Calculated properties

Compound  Space group  Method  Result
monoclinic CrAuSe4  P2/m  LDA  magnetic moment per atom 0.00 μB/atom
triclinic MgZn2SSeTe  P1  HSE  computed energy band gap 2.26 eV